First-principles data

Calculations on the reaction Ti(N(CH3)2)(Cp)* → Ti(N(CH3)2)* + (Cp)* on Al-terminated Al3Ti(110) with rev-vdW-DF2 (remark: this method puts whole depositions too far uphill; the program warned about an electronic state) yield a ΔrE for separately adsorbed species of 1.56 eV.